First-principles data

Task: estimate the DFT (PBEsol) result for Mn₂NiZnC (space group No. 123).
Answer: lowest optical phonon at the zone centre (negative if imaginary) 143.3 cm⁻¹

Task: estimate the B3LYP result for Sr2SiO4 (space group I4/mmm).
Answer: calculated smallest direct gap 6.730 eV

Task: estimate the r2SCAN meta-GGA result for CdRhH₆ (space group No. 148).
Answer: density 5.422 g/cm³, mean distance to the nearest neighbour 1.692 Å, lattice constant a 4.794 Å, lattice constant c 10.22 Å and mean distance from the H site to its first shell of neighbours 1.644 Å

Task: estimate the WC result for AlB₄NAs₄ (space group No. 160) (under 5 GPa) (remark: doubtful).
Answer: density of states within about 0.2 eV of the Fermi level 0.127 states/eV per atom